1. θ-Al₂O₃ (space group C2/m), silicon-on-aluminum substitution next to an aluminum vacancy defect, C_2h-symmetric defect with net charge -2: r2SCAN mean distance from Si to 2 O neighbours (for the defect's Si) 1.743 Å, net spin moment 0 μB